Simulation summary

| compound | symmetry | case | method | remark | electron affinity χ [eV] |
|---|---|---|---|---|---|
| W2Se3Te | - | S substituting for Se (site 1 of 3) in a sheet, 8.33% S | mBEEF | doubtful | 5.33 |
| MgV₂O₂F₈ | - | two-dimensional structure | DFT-PBEsol | - | 6.34 |
| KAlS₂ (potassium aluminum sulfide) | C2/c, monoclinic | (001) surface, t_film = 10.1 Å | DFT-PBEsol | - | 2.57 |
| Al₂BAs₃(010) surface | Imm2, orthorhombic | t_film = 17.1 Å | HSE12 | - | 3.78 |
| cation-ordered orthorhombic ZnTiN₂(010) surface | - | t_film = 16.2 Å | r2SCAN+rVV10 | - | 2.54 |
| ZrSn₂S₅Se | Cm, monoclinic | two-dimensional structure, thickness of 2 layers | TASK | - | 5.30 |
| Al₂Si₂P₃Br₃ | P31m, trigonal | two-dimensional structure, 1-layer slab | mTASK | doubtful | 2.56 |
| Rb₂MoO₂S₂(001) surface | C2/c, monoclinic | t_film = 4.2 Å | DFT-r2SCAN | - | 2.81 |
| Hf₂Pt₂S₃Se₅ | - | neutral v_Se (site 3 of 3) in a sheet, supercell of 36 atoms | WC | doubtful | 5.36 |
| HfTi2GeO8 | Immm | (001) surface, 9.8 Å film | DFT-r2SCAN | - | 5.51 |
| Cd2Mn3O8 | C2/m | (110) surface, 5.0 Å film | DFT-PBEsol | not the ground state | 4.67 |
| SnZnO₂ (tin zinc oxide) | Pm, monoclinic | (010) surface, t_film = 11.9 Å | vdW-DF2 | - | 3.61 |
| Pb₄SnSe₅ (lead tin selenide) | C2/m, monoclinic | (100) surface, t_film = 6.2 Å | DFT-r2SCAN | - | 3.90 |
| In2Al3As5 | Cm | (010) surface, 6.2 Å film | mBEEF | - | 4.86 |
| Cd₅S₂Se₂Te(010) surface | Cm, monoclinic | t_film = 4.3 Å | DFT-HSE06 | - | 3.43 |
| TbTaO₄ (terbium tantalum oxide) | C2/c, monoclinic | (010) surface, t_film = 5.5 Å | DFT-HSE06 | - | 2.49 |